Simulation summary

At the DFT-LDA level, Ba2LaTaO6 (space group C2/m) ((001)-plane biaxial strain: -3%) shows an atomic volume of 15.0 Å³ per atom.
At the r²SCAN+D3(BJ) level, ordered In0.5Ga0.5S0.25Te0.75 (space group P3m1) ((0001)-plane biaxial strain: +1.5%) shows an atomic volume of 31.3 Å³ per atom.
At the DFT (PBEsol) level, YSc2InN4 (space group P-42m) shows an atomic volume of 15.3 Å³ per atom.
According to PET-OMAD-S (machine-learned potential), HgSnSe (space group Cmme) (external pressure of 4.5 GPa) has an atomic volume of 23.4 Å³ per atom.